## (101) surface of α-cristobalite SiO2 with a single-silanol density of 4.9 nm⁻², N atom (in C8H21HfN2; bonded to 2 C and Hf; one of 2 alike) of the adsorbed product of the step O-Hf(NEt2)3* → O-HfH(NEt2)2* + EtN=CHMe (earlier: Hf(NEt2)4 binds at O-H and loses NEt2 as HNEt2), θ = 0.61 nm⁻²
r²SCAN+rVV10 results
remark: the product may have lower forms
N-C bond distance: 1.46 Å
N-Hf bond distance: 2.01 Å
z coordinate relative to the highest non-hydrogen atom of the slab without adsorbate: 2.6 Å